DFT results

Formula	Symmetry	Case	Theory	Remark	Result
a regular O atom (as a self-trapping site) near the interface of amorphous HfO2 on amorphous SiO2	-	1.1 Å into the amorphous HfO2 from interface 1, at a site bonded to 2 Hf	HISS	one site in one model; a metastable level in HSE06; the glass itself may hold the carrier; the same calculation in HSE06 missed its lab check	(+2/+1) charge transition level above the VBM of amorphous HfO$_{2}$ 0.96 eV; (+1/0) charge transition level above the VBM of amorphous HfO$_{2}$ 0.60 eV
clean monoclinic HfO$_{2}$(001) surface	-	surface O atom (bonded to 2 Hf; 0.1 Å below the adsorbate-free surface's top heavy atom) beside intact adsorbed SiMe3(NHSiMe3), surface coverage 0.95 nm⁻²	HSE06 ΔSCF on r2SCAN+rVV10 geometries	its lab check passed, but had no case like this; the surface is metastable, as it has a lower form; at best metastable, as a reacted form is lower; a bond of the surface opens	O 1s BE (vs. E$_{vac}$ of the adsorbate-free surface, one-point calibration to experiment) 534.86 eV; O 1s BE shift from the substrate signal -1.18 eV
alpha-quartz SiO$_{2}$	P3$_{2}$21	(Hf$_\text{Si}$ + Cu$_\text{i}$) complex, net charge +1 e	r²SCAN	-	mean Bader charge on 2 Si atoms at 3.8 Å from the defect centre 3.25 e; mean Bader charge on 3 Si atoms at 4.1 Å from the defect centre 3.26 e; O Bader charge (one atom, 5.2 Å from the defect center) -1.62 e
gaseous WOCl3(NCMe)	-	name: (acetonitrile)trichlorooxotungsten	ωB97M-V//ωB97X-D3(BJ)	not checked against measurements	EA_ad (rearranged anion structure) 2.53 eV